First-principles data

Q: What does WC give for Ca2LaTaO6 (space group R-3) (at 20 GPa)?
A: The V/N is 13 Å³/atom.

Q: What does LDA give for hexagonal Ti4PN2S (space group P-6m2, No. 187)?
A: The V/N is 12 Å³/atom.